With rev-vdW-DF2, we obtain for 2L WSSe (SWSe–SeWS, AbA BcB stacking) (anion sites in capitals, lowest plane first, at a biaxial strain of +2%) (remark: not checked against measurements; sensitive to the choice of valence shells) an interlayer spacing between the facing atomic planes of 3.205 Å.
Calculations on a parallel-aligned van der Waals bilayer of WSi₂N₄ with an AbBcBbA bottom layer and a BcCaCcB top layer (out-of-plane pressure of 1 GPa, stacking labeled bottom to top, anions in uppercase) with rev-vdW-DF2 (remark: not checked against measurements) yield an interlayer spacing between the facing atomic planes of 2.905 Å, an electrostatic potential step (vacuum above minus below) of 172.9 mV, an interlayer shear mode of rigid layers of 16.9 cm-1, an interlayer breathing mode of rigid layers of 31.9 cm-1 and a mean electrostatic potential at the upper layer's atoms minus the lower's of 168.9 mV.